{"compound": "theta-Al2O3", "space_group": "C2/m", "system": "F on O's site next to interstitial H, charge -1, spin 1/2, on the O site with 3 Al at a mean 1.83 Å, about C1 symmetry, nucleus: Al with 3 O at 1.76 to 1.80 Å and 1 F at 1.93 Å, with the most spin", "method": "DD-PBE0 on HSE06 geometries", "remark": "this charge is never the stable one", "quadrupole coupling eQVzz/h of ²⁷Al [MHz]": 12.1, "net spin on the atom (in its Voronoi cell) [electrons]": 0.339}
{"compound": "aluminium nitride", "system": "(O_N + Ge_Al) complex, charge -1, spin 1/2, about C1 symmetry, nucleus: Al with 4 N at 1.85 to 1.90 Å, 3.14 Å from the atom with the most spin", "method": "DD-PBE0 on HSE06 geometries", "remark": "this charge is never the stable one", "quadrupole coupling eQVzz/h of ²⁷Al [MHz]": 3.50, "net spin on the atom (in its Voronoi cell) [electrons]": 0.004}